Calculated properties

InGaZnO4 (amorphous, low density, 5.53 g/cm³), Zn atom (bonded to 5 O; 3.21 Å from the defect) at an O vacancy holding two H (charge 0; as two H on metals; the missing O was bonded to 2 In and 1 Zn; nearest metals In at 2.0 Å, Zn at 2.1 Å, In at 2.1 Å, Zn at 3.6 Å and Zn at 3.6 Å)
functional: r2SCAN meta-GGA
remark: such values missed their lab check; a learned potential made the glass
quadrupole coupling C_Q of ⁶⁷Zn: -16.4 MHz
field-gradient asymmetry η: 0.50